DFT results

compound	system	functional	remark	result
In-Ga-Zn oxide (amorphous, 2:1:3 metal atomic ratio)	O atom (bonded to 1 In, 1 Ga and 1 Zn; 3.04 Å from the defect) at an O vacancy holding two H (charge +2; as one H on metal and a hydroxyl; the missing O was bonded to 1 Ga and 3 Zn; nearest metals Zn at 1.9 Å, Zn at 2.0 Å, Zn at 2.3 Å, Ga at 3.1 Å and Zn at 3.4 Å)	HSE06 on r2SCAN geometries	such values missed their lab check; a learned potential made the glass	quadrupole coupling C_Q of ¹⁷O 5.83 MHz
AlN (0001) slab carrying 0.75 F per top Al	reaction Al* + F* + Zn(C2H5)2(g) → Al(C2H5)* + ZnF(C2H5)(g) at a top Al atom (originally bonded to 3 N and 3 F), simulation cell with a 1.33 nm² cross-section parallel to the surface	ωB97M-V//r2SCAN+rVV10	not checked against measurements; the polar slab has an unscreened field	reaction energy of the ligand's uptake 0.53 eV